{"compound": "Os10Ta3Hf2Sc5 (116) surface", "space_group": "I4/mmm", "method": "r²SCAN", "surface energy per unit area [J m-2]": 3.08}
{"compound": "W35C37", "space_group": "P-6m2", "system": "H_i", "method": "r²SCAN", "interstitial hydrogen binding energy [eV]": -0.03, "change in cell volume induced by one extra hydrogen atom [Å³]": 1.5, "change in total cell magnetisation on addition of one hydrogen atom [μ_B]": 0.00}
{"compound": "Ho5Tm3Os2Al2", "space_group": "F-43m", "method": "r²SCAN", "volumetric mass density [g/cm^3]": 9.92, "formation energy with respect to competing phases [meV atom⁻¹]": 27, "Fermi-level density of states [per eV per atom]": 0.71}
{"compound": "PtCo3O", "space_group": "R-3m", "method": "r²SCAN", "largest site-resolved magnetic moment [μ_B]": 2.00, "magnetization [T]": 0.00, "absolute spin polarisation at the Fermi level [%]": 0.00, "ferromagnetic stabilization energy relative to the lowest competing magnetic order [meV per magnetic atom]": -12}
{"compound": "Zn5Te4Se", "space_group": "I-4", "method": "r²SCAN", "net spin moment [μB per atom]": 0.00}
{"compound": "Th5La2LiCsSb8", "space_group": "P3m1", "method": "r2SCAN+rVV10", "net spin moment [μB per atom]": 0.00}
{"compound": "Sn3NiCo (100) surface", "space_group": "Pnnm", "method": "r²SCAN", "r2SCAN energy change on adsorption of H2S without dissociation [eV]": -0.16}
{"compound": "Ti2NiCuBa4O12", "space_group": "C2/m", "method": "r²SCAN", "largest site-resolved magnetic moment [μ_B]": 0.41, "magnetization [T]": 0.00, "ferromagnetic stabilization energy relative to the lowest competing magnetic order [meV per magnetic atom]": -1}
{"compound": "VNb11B23H", "space_group": "Cm", "method": "r²SCAN", "volumetric mass density [g/cm^3]": 6.71, "formation energy with respect to competing phases [meV atom⁻¹]": 28, "atomisation energy per atom [eV/atom]": 6.83, "Fermi-level density of states [per eV per atom]": 0.29}
{"compound": "Y2Se2S", "space_group": "Pnma", "method": "r2SCAN+rVV10", "shear modulus of elasticity [GPa]": 37, "Young's modulus E [GPa]": 96}
{"compound": "ZrRuTe", "space_group": "Pnma", "method": "r²SCAN", "net spin moment [μB per atom]": 0.00}
{"compound": "Ga2Zn2S5", "space_group": "P1", "method": "r²SCAN", "volumetric mass density [g/cm^3]": 3.82, "atomisation energy per atom [eV/atom]": 3.48}
{"compound": "downeyite (selenium(IV) oxide)", "method": "r2SCAN+rVV10", "ΔHf [eV/atom]": -0.75, "observed": "formation enthalpy -230 kJ/mol (298 K)"}
{"compound": "TiCuLaSrO6", "space_group": "P2/c", "method": "r²SCAN", "net spin moment [μB per atom]": 0.00}
{"compound": "TiScSb", "space_group": "I4/mmm", "method": "r2SCAN+rVV10", "largest site-resolved magnetic moment [μ_B]": 0.77, "magnetization [T]": 0.00, "absolute spin polarisation at the Fermi level [%]": 0.00, "ferromagnetic stabilization energy relative to the lowest competing magnetic order [meV per magnetic atom]": -17}
{"compound": "PbGa3CdNi4", "space_group": "P4/nmm", "method": "PBEsol", "ΔHf [eV/atom]": -0.26}
{"compound": "NaW2O5(AsO4)", "space_group": "P212121", "method": "HSE06", "calculated direct band gap [eV]": 3.25}
{"compound": "CuNiZrTe2", "space_group": "P3m1", "method": "r2SCAN+rVV10", "shear modulus of elasticity [GPa]": 28, "Young's modulus E [GPa]": 74}
{"compound": "Ni7Co (110) surface", "space_group": "Fm-3m", "method": "r²SCAN", "surface energy per unit area [J m-2]": 2.55}
{"compound": "Mg16ReAs7N24", "space_group": "Pm", "method": "r2SCANh", "calculated Eg [eV]": 1.86}
{"compound": "Ti19N20", "space_group": "Cmmm", "method": "r²SCAN", "volumetric mass density [g/cm^3]": 5.27, "formation energy with respect to competing phases [meV atom⁻¹]": 48, "atomisation energy per atom [eV/atom]": 6.60, "Fermi-level density of states [per eV per atom]": 0.38}
{"compound": "ordered Mo2Ga0.5Al0.5B2", "space_group": "P2/c", "method": "r²SCAN", "net spin moment [μB per atom]": 0.00}
{"compound": "Co3Fe3B2Te", "space_group": "P4_2/mcm", "method": "r²SCAN", "largest site-resolved magnetic moment [μ_B]": 2.73, "magnetization [T]": 1.31, "absolute spin polarisation at the Fermi level [%]": 41, "ferromagnetic stabilization energy relative to the lowest competing magnetic order [meV per magnetic atom]": 49}
{"compound": "ScYN2 (10-14) surface", "space_group": "R-3m", "method": "r²SCAN", "ionization energy [eV]": 3.42}